With DFT (PBEsol), we obtain for CsCl-type AlIr a density of electronic states g(E) within roughly 0.2 eV on either side of the Fermi level of 0.313 states/eV per atom.
Calculations on ordered LiSn₀.₅Ge₀.₅Se₂ [Cm, #8] (cell parameters taken from Li₂SnGeS₄) with DFT (PBEsol) yield a nearest-neighbor distance averaged over all atoms of 2.424 Å and an average first-shell bond length around the Se site of 2.461 Å.
With r2SCAN meta-GGA, we obtain for TiRu₄Nb₃ [I4/mmm, #139] (cell parameters taken from Nb₃Ru₄Cu) a theoretical band gap of 0.00 eV.
Calculations on Pt5Ag [P-62m] with r2SCAN meta-GGA yield a bulk modulus B of 222 GPa.
Calculations on GaIn₂Mg₃Ba₃ [P6̄2m, #189] (+1% biaxial strain parallel to (112̄0)) with DFT-LDA yield a density of electronic states g(E) within roughly 0.2 eV on either side of the Fermi level of 0.900 states/eV per atom.
Calculations on CrNa₃H₆ [C2/m, #12] with r2SCAN meta-GGA yield a maximum atom-resolved spin moment of 2.980 Bohr magnetons and a median energy of optical transitions of 6.759 eV.
Calculations on Zn₅Ag [Cmmm, #65] with vdW-DF-cx yield a theoretical band gap of 0.00 eV.
With rSCAN, we obtain for monoclinic BiBaO₃ [C2/m, #12] a theoretical band gap of 0.46 eV.